compound  system  functional  remark  result
a-In–Ga–Zn–O with cation ratio In:Ga:Zn = 1:1:4  O atom (bonded to 2 In, 1 Ga and 1 Zn; 3.99 Å from the defect) at an O vacancy (charge 0; the missing O was bonded to 1 Ga and 2 Zn; nearest metals Zn at 1.5 Å, Ga at 1.6 Å, Zn at 1.8 Å, Zn at 3.4 Å and In at 3.6 Å)  LAK on r2SCAN geometries  such values missed their lab check; a learned potential made the glass  quadrupole coupling C_Q of ¹⁷O 3.29 MHz
amorphous InGaZnO4 of low density (5.24 g/cm³)  O atom (bonded to 2 In and 2 Zn at 1.99 to 2.19 Å), defect-free, quenched sample 6  HSE06 on r2SCAN geometries  such values missed their lab check; a learned potential made the glass  quadrupole coupling C_Q of ¹⁷O -1.56 MHz
amorphous In-Zn-O with In:Zn = 1:2  O atom (bonded to 4 Zn; 3.77 Å from the defect) at an O vacancy holding two H (charge 0; as two H on metals; the missing O was bonded to 2 In and 2 Zn; nearest metals Zn at 1.9 Å, In at 2.1 Å, In at 2.2 Å, Zn at 3.0 Å and Zn at 3.3 Å)  HSE06 on r2SCAN geometries  such values missed their lab check; a learned potential made the glass  quadrupole coupling C_Q of ¹⁷O -0.88 MHz
amorphous In-Ga-Zn oxide (In:Ga:Zn = 2:1:1)  O atom (bonded to 1 In and 2 Ga; 3.38 Å from the defect) at interstitial H (charge +1; as a hydroxyl; nearest metals Ga at 2.5 Å, In at 2.7 Å, In at 3.0 Å, In at 3.3 Å and Zn at 3.5 Å)  HSE06 on r2SCAN geometries  such values missed their lab check; a learned potential made the glass  quadrupole coupling C_Q of ¹⁷O 5.13 MHz
a-In–Ga–Zn–O with cation ratio In:Ga:Zn = 2:2:1  O atom (bonded to 2 In and 1 Ga; 2.99 Å from the defect) at interstitial H (charge -1; as H on metal; nearest metals Ga at 1.8 Å, In at 1.9 Å, Ga at 2.8 Å, In at 3.1 Å and In at 3.3 Å)  LAK on r2SCAN geometries  such values missed their lab check; a learned potential made the glass; usually not the lowest form at this charge  quadrupole coupling C_Q of ¹⁷O 4.46 MHz
amorphous In-Ga-O with In:Ga = 1:1  O atom (bonded to 3 In and 1 Ga; to 2 In and 1 Ga without the defect; 3.04 Å from the defect) at an O vacancy holding one H (charge +1; as H on metal; the missing O was bonded to 4 In; nearest metals In at 2.2 Å, In at 2.3 Å, In at 2.4 Å, In at 2.5 Å and In at 3.7 Å)  HSE06 on r2SCAN geometries  such values missed their lab check; a learned potential made the glass  quadrupole coupling C_Q of ¹⁷O -3.15 MHz
amorphous In-Ga-O with In:Ga = 3:1  O atom (bonded to 2 In and 1 Ga at 1.89 to 2.19 Å), pristine structure from quench run 4  HSE06 on r2SCAN geometries  such values missed their lab check; a learned potential made the glass  quadrupole coupling C_Q of ¹⁷O 2.63 MHz
a-In–Ga–Zn–O with cation ratio In:Ga:Zn = 10:1:1  O atom (neighbours In at 2.08 Å (which has 5 O), In at 2.14 Å (5 O), In at 2.20 Å (6 O); 2.54 Å from the defect) at interstitial H (charge -1; as H on metal; nearest metals In at 1.9 Å, In at 1.9 Å, In at 2.4 Å, Zn at 2.7 Å and In at 3.0 Å)  DFT-r2SCAN  such values missed their lab check; a learned potential made the glass; usually not the lowest form at this charge  quadrupole coupling C_Q of ¹⁷O 5.12 MHz; field-gradient asymmetry η 0.07
amorphous Ga-Zn-O with Ga:Zn = 5:1  O atom (bonded to 2 Ga and 1 Zn at 1.79 to 2.05 Å), pristine structure from quench run 2  r2SCAN with semicore states  such values missed their lab check; a learned potential made the glass  quadrupole coupling C_Q of ¹⁷O 5.31 MHz
a-In–Ga–Zn–O with cation ratio In:Ga:Zn = 1:2:1  O atom (bonded to 2 In and 2 Ga at 1.86 to 2.32 Å), pristine structure from quench run 3  DFT-r2SCAN  such values missed their lab check; a learned potential made the glass  quadrupole coupling C_Q of ¹⁷O 2.27 MHz; field-gradient asymmetry η 0.72
amorphous In-Zn-O with In:Zn = 1:5  O atom (bonded to 1 In and 3 Zn at 1.94 to 2.20 Å), pristine structure from quench run 1  r2SCAN with semicore states  such values missed their lab check; a learned potential made the glass  quadrupole coupling C_Q of ¹⁷O -2.63 MHz
a-In–Ga–Zn–O with cation ratio In:Ga:Zn = 1:1:2  O atom (neighbours Zn at 1.88 Å (which has 3 O), Zn at 1.93 Å (5 O), Zn at 1.94 Å (4 O); 3.32 Å from the defect) at an O vacancy (charge 0; the missing O was bonded to 2 In and 2 Zn; nearest metals Zn at 1.7 Å, In at 2.0 Å, In at 2.1 Å, Zn at 2.4 Å and In at 3.2 Å)  DFT-r2SCAN  such values missed their lab check; a learned potential made the glass  quadrupole coupling C_Q of ¹⁷O 3.87 MHz; field-gradient asymmetry η 0.38
a-In–Ga–Zn–O with cation ratio In:Ga:Zn = 3:2:1  O atom (bonded to 1 In and 2 Ga at 1.85 to 2.20 Å), pristine structure from quench run 2  HSE06 on r2SCAN geometries  such values missed their lab check; a learned potential made the glass  quadrupole coupling C_Q of ¹⁷O 6.31 MHz
amorphous In2O3  O atom (bonded to 4 In; 2.60 Å from the defect) at interstitial H (charge -1; as H on metal; nearest metals In at 1.9 Å, In at 2.0 Å, In at 2.8 Å, In at 2.8 Å and In at 3.3 Å)  LAK on r2SCAN geometries  such values missed their lab check; a learned potential made the glass; usually not the lowest form at this charge  quadrupole coupling C_Q of ¹⁷O -2.02 MHz
amorphous In-Ga-Zn oxide (In:Ga:Zn = 4:2:3)  O atom (bonded to 2 In and 1 Ga; 2.57 Å from the defect) at interstitial H (charge -1; as H on metal; nearest metals In at 1.8 Å, Zn at 1.8 Å, Ga at 2.8 Å, In at 2.9 Å and Zn at 3.0 Å)  LAK on r2SCAN geometries  such values missed their lab check; a learned potential made the glass; usually not the lowest form at this charge  quadrupole coupling C_Q of ¹⁷O 4.44 MHz
amorphous form of Ga₂O₃  O atom (bonded to 2 Ga at 1.77 to 1.78 Å), pristine structure from quench run 4  LAK on r2SCAN geometries  such values missed their lab check; a learned potential made the glass  quadrupole coupling C_Q of ¹⁷O -5.10 MHz